Calculated properties

| crystal | system | method | remark | log10 of the rate constant of crossing the barrier in s⁻¹ (from the adsorbed state, 25 °C) | log10 of the rate constant of crossing the barrier in s⁻¹ (from the adsorbed state, 250 °C) | log10 of the rate constant of crossing the barrier in s⁻¹ (from the adsorbed state, 600 °C) |
|---|---|---|---|---|---|---|
| (111) surface of silicon with one H atop every top-layer Si atom | etch step (*Si)SiH(OH)2 + HF(g) + H2O(g) → *SiH + H2O(g) + SiHF(OH)2(g) (HF breaking the last Si-Si back bond, with H2O as the proton's relay), 1.15 nm² supercell | transition-state theory on r2SCAN+rVV10 | this method missed its lab check on barriers; a lower path may exist | -16.7 | -4.6 | 1.8 |